Calculations on CH on Rh(211) (slab area 1.07 × 10⁻¹⁴ cm² per cell) with optB88-vdW//rev-vdW-DF2 yield a mean formation energy per adsorbate (0.9 per nm², against CH4(g) and H2(g)) of 0.65 eV, a mean formation energy per adsorbate (3.7 per nm², against CH4(g) and H2(g)) of 0.65 eV, a mean formation energy per adsorbate (5.6 per nm², against CH4(g) and H2(g)) of 0.67 eV, a mean formation energy per adsorbate (7.5 per nm², against CH4(g) and H2(g)) of 0.77 eV, a mean formation energy per adsorbate (9.4 per nm², against CH4(g) and H2(g)) of 0.91 eV and a mean formation energy per adsorbate (11.2 per nm², against CH4(g) and H2(g)) of 1.03 eV.
Calculations on the gas-phase dissociation GaCl2(NH2) → GaCl(NH2) + Cl with PBE0-D3(BJ)//ωB97X-D3(BJ) (remark: not checked against measurements) yield a bond dissociation energy at 0 K of 4.29 eV.
With r2SCAN+rVV10, we obtain for the reaction SiH3* + H* → SiH2* + H2(g) (elimination from an adsorbed fragment; the group's H leaves with the other site's H) at two bonded surface atoms (Ge-SiH3 and Ge-H) on otherwise H-passivated Si(110) surface (slab model with a 1.25 nm² lateral cell) (remark: not checked against measurements; may be too high, as the path was followed without spin) an activation barrier of 2.28 eV.
Calculations on the complex formed by Al incorporated on the Hf sublattice and an O-site vacancy (Al_Hf–V_O) in baddeleyite-type HfO2 (charge -1, on the O site with 4 Hf at 2.14 to 2.25 Å, atom: Al with 5 O at 1.85 to 2.05 Å, part of the defect) with r2SCAN ΔSCF (remark: such values missed their lab check, which had only other elements) yield a core-level Al 2p binding-energy shift (relative to Al on Hf's site at charge -1) of -0.30 eV, an initial-state part of the Al 2p shift (relative to Al on Hf's site at charge -1) of -0.11 eV and a final-state (screening) part of the Al 2p shift (relative to Al on Hf's site at charge -1) of -0.19 eV.
With PBEsol + Boltzmann transport with a constant relaxation time, we obtain for 4H-Ag [P63/mmc] (r2SCAN structure) (remark: the same calculation in r2SCAN missed its lab check on Hall coefficients for a constant mean free path) an ordinary weak-field Hall coefficient at 295 K (negative if electron-like) (field along a) of -0.967 ×10⁻¹⁰ m³/C, an ordinary weak-field Hall coefficient at 295 K (negative if electron-like) (field along c) of -0.718 ×10⁻¹⁰ m³/C and an ordinary weak-field Hall coefficient at 295 K (negative if electron-like) (averaged over directions) of -0.884 ×10⁻¹⁰ m³/C.
Calculations on a free-standing (100) film of 6 cation layers cut from antipolar orthorhombic (Pbca) ZrO2 (indexed on a 10.1 × 5.3 × 5.1 Å cell, with 2 × (O replaced by NH) on each face per 27 Å² cell) with HSE06 on r2SCAN+rVV10 geometries (remark: not checked against measurements) yield a surface energy (mean of both faces, relative to the crystal and free NH3 and H2O at 0 K) of 2.8 J/m2, an energy relative to the bulk monoclinic (P21/c) phase and free NH3 and H2O at 0 K of 823.0 meV per cation, an energy of the crystal that it was cut from relative to the bulk monoclinic (P21/c) phase of 55.1 meV per cation and an energy change from the bare film (per O replaced by NH, taking up NH3 and giving off H2O, negative if favorable) of 0.841 eV.
Calculations on the reaction N-H* + Ru(EtCp)2 → N-Ru(EtCp)* + EtCpH (Ru(EtCp)2 = bis(ethylcyclopentadienyl)ruthenium) at a full inhibitor layer of butanoic acid (bound by nPrCOOH + NH2* → C4H7O2* + NH3; 4.3 per nm²), less one molecule per cell, on a-Si3N4 surface bearing 4.3 NH2 groups and 4.3 NH groups per nm² (1.16 nm² of surface per supercell) with rev-vdW-DF2//r2SCAN+rVV10 (remark: not checked against measurements; its edge-sharing tetrahedra may be unusually reactive; one patch of a glass that a learned potential made; the separated products may be too high; the slab has a lower form) yield a reaction energy (from the separated reactants to the separated products) of 2.34 eV.
With DFT-PBEsol, we obtain for Al-doped rutile TiO2 with 2 Al replacing Ti and 1 O vacancy per 16 formula units (most stable configuration found, (110)-oriented film coherently strained on MoO2, P1 symmetry, axes of the ideal rutile cell with a ≤ b, monodomain, 0 K, fixed strain) (remark: the same calculation in r2SCAN+rVV10 missed its lab check; the rutile cell can't hold a distortion that may lower it; functionals disagree on whether it's polar; for one orientation of the dopants; the cell is polar, so this may be a frozen ferroelectric's response; undoped rutile TiO2 comes out much too soft) a mean static permittivity of 163, a static permittivity normal to the film of 66.5, a static permittivity along a of 164, a static permittivity along b of 152 and a static permittivity along c of 174.
With a collision-limit estimate on ωB97M-V//PBE0-D3(BJ), we obtain for the gas-phase reaction LaCp2(OSiMe3) → LaCp2 + OSiMe3 (remark: not checked against measurements) a log10 of an upper bound on the high-pressure rate constant in s⁻¹ (200 °C) of -43.2, a log10 of an upper bound on the high-pressure rate constant in s⁻¹ (300 °C) of -32.4 and a log10 of an upper bound on the high-pressure rate constant in s⁻¹ (400 °C) of -24.9.
With rev-vdW-DF2, we obtain for SiHF3 adsorbed on the (110) facet of Mo3Si with Si as the terminating layer (remark: this method missed its lab check on binding energies) a harmonic free energy of adsorption at 10 Pa (200 °C) of 0.44 eV, a harmonic free energy of adsorption at 10 Pa (300 °C) of 0.69 eV and a harmonic free energy of adsorption at 10 Pa (400 °C) of 0.94 eV.
Calculations on anatase-phase TiO2 with 1 Ti replaced by In and 1 O replaced by Cl in a cell of 8 formula units (most stable configuration found, cell and ions fully relaxed, P1 symmetry, ideal anatase axes (a ≤ b), single-domain response at fixed strain, T = 0 K) with DFT (LDA) (remark: the same calculation in r2SCAN+rVV10 missed its lab check; functionals give different forms of the anatase cell; functionals disagree on how polar it is; the cell is polar, so this may be a frozen ferroelectric's response; one mode may be slightly unstable) yield a lowest principal static permittivity of 24.4, a middle principal static permittivity of 56.6 and a highest principal static permittivity of 60.8.
With r2SCAN+rVV10//rev-vdW-DF2, we obtain for HCO on the (0001) surface of ruthenium (remark: the same calculation in rev-vdW-DF2 missed its lab check; some starts fell apart, so it may be short-lived) a formation energy (against CH4(g), H2O(g) and H2(g)) of 1.23 eV.
With r2SCAN+rVV10, we obtain for the reaction Si-CH3 + HCl → Si-Cl + CH4 of one molecule with one Si-CH3 bond in organosilicate glass (SiCOH) with two methyl groups to three Si (modelled as Si27C18O45H54) (at one 1.84 Å bond picked for a low transition state, with the attacked Si bonded to 3 O and 1 C, and the leaving C to 3 H and 1 Si at angles of 109°, 112° and 112° to the bond) (remark: not checked against measurements; the glass is a bond-switching model) an energy of the molecule beside the bond before it reacts (relative to the free gas and the empty glass) of -0.37 eV.
With harmonic transition-state theory on RPBE//rev-vdW-DF2, we obtain for the elementary step CHOH* + * → HCO* + H* on CoSi2(111) with Si termination a log10 of the forward rate constant in s⁻¹ (200 °C) of 8.3, a log10 of the forward rate constant in s⁻¹ (300 °C) of 9.1, a log10 of the forward rate constant in s⁻¹ (400 °C) of 9.7 and a log10 of the backward rate constant in s⁻¹ (300 °C, per site at unit coverages) of 4.8.
Calculations on chromium-doped zinc blende AlN, 41.7 at.% on the cation sublattice (unstressed, disorder represented by a single Al28Cr20N48 quasirandom cell) with DFT-PBEsol (remark: not checked against measurements; an electronic state is unsure) yield a lattice constant a of 4.383 Å.
Calculations on Se on Si's site next to interstitial H in diamond cubic Si [Fd-3m] (charge +1, C3v symmetry, local vibrational mode: the 2nd highest of 2, a bend or wag of H across its bond to Si, 2-fold degenerate) with HSE06 at r2SCAN's lattice yield a harmonic wavenumber (64-site cell, one k-point) of 824 cm-1.